## TaW5 (#65), -2.4% [001] uniaxial strain
DFT (r2SCAN) results
unit cell dimension a: 4.547 Å
cell parameter along the b axis: 9.630 Å
lattice parameter c: 4.396 Å
ρ: 18.98 g/cm^3
average nearest-neighbor distance: 2.712 Å
minimum distance from Ta to its nearest neighbors: 2.730 Å

## InGa3Al2P2As4 (#1)
DFT (r2SCAN) results
εs: 12

## perovskite potassium magnesium trifluoride (#221), +1.12% shear, axes [001] and [110]
DFT (LDA) results
total energy per atom referenced to zero strain: 0.278 meV per atom
shear stress τ: 0.549 GPa

## lithium aluminum diselenide (LiAlSe2) (#115)
r2SCAN+rVV10 results
lowest optical-branch frequency at the BZ center (negative for an imaginary mode): 131.3 cm⁻¹

## copper aluminium diselenide (CuAlSe2) (#194)
DFT (r2SCAN) results
ρ: 4.697 g/cm^3
average nearest-neighbor distance: 2.327 Å
unit cell dimension a: 3.748 Å
lattice parameter c: 14.44 Å
average Se-site bond length (4 nearest neighbors): 2.479 Å
experiment: CuAlSe2 (chalcopyrite, I-42d): density = 4.7 g/cm³

## Ca4TaNbN6 (#5)
hybrid DFT (HSE06) results
effective mass of electrons: 0.41 m_e

## V2S5 (P21/m), +1% biaxial strain in the (001) plane
DFT (LDA) results
volume per atom: 19 A^3/atom

## Te2As2S (R-3m)
DFT (LDA) results
volume per atom: 24 A^3/atom

## TiAgNiAl (#216), using the TiRhNiAl cell parameters
DFT (r2SCAN) results
magnetization M: 0.0 μB/atom

## PdAl2 (#225)
PET-OMAD-S (machine-learned potential) results
bulk modulus: 122 GPa

## Sn2ClF5 (I4mm)
SCAN0 results
calculated band gap: 5.1 eV

## sodium cadmium orthophosphate (NaCdPO4) (#82)
evGW0@r2SCAN results
calculated band gap: 6.3 eV

## Mg2AuIn (Cmmm)
DFT (PBEsol) results
ΔEf: -0.3 eV/atom

## N2Se3O2 (C2/c)
rVV10 results
ΔEf: 0.2 eV/atom

## lutetium orthotantalate (LuTaO4) (#13), using the GaTaO4 cell parameters
DFT (r2SCAN) results
calculated smallest valence-to-conduction band gap at the same k-point: 4.694 eV

## NaCaBi (#216)
PET-OMat-S (machine-learned potential) results
ΔEf: -0.6 eV/atom